Simulation summary

PET-OMAD-S (machine-learned potential) gives ordered AlP₀.₅As₀.₅ [P4̄m2, tetragonal] (P4̄m2 site ordering, fraction of unlike pairs = 67%) an energy relative to the P-4m2 order with 22% unlike pairs of 0.291 meV/atom.
GFN1-xTB (tight binding) predicts that AlGaP2 [Pmm2] has an energy relative to the P-4m2 order with 22% unlike pairs of -13.09 meV/atom.